Calculated properties

At the r2SCAN level, LuCl3 (lutetium chloride) (space group C2/m) shows an average ε∞ of 2.869.